Task: estimate the HSE result for ScPtP in No. 216.
Answer: theoretical smallest direct band-gap energy E_g,dir 0.68 eV